Simulation summary

Crystal & System & Functional & Remark & Result \\
\hline
excess oxygen atom in a-Cu50Zr50 & single cell, most stable site, Zr neighbors at 2.18, 2.23, 2.28, 2.34, 2.36, 2.49 Å, ZPE not included & RPBE on rescaled r2SCAN geometries & not checked against measurements; a learned potential made the glass & solution energy at the most stable site (per atom, from triplet O2 gas) -4.96 eV \\
an extra C atom in amorphous Ta75Si25 & in one cell, at the most stable site, with nearby atoms Ta 2.15, Ta 2.16, Ta 2.17, Ta 2.18, Ta 2.28, Ta 2.36 Å away, without zero-point energy & PBEsol on rescaled r2SCAN geometries & not checked against measurements; the glass itself settled at a site, which makes this unsure; a most stable site has a host atom moved to another place, and a lower one may have been missed; a learned potential made the glass & solution energy at the most stable site (per atom, from diamond) -1.91 eV \\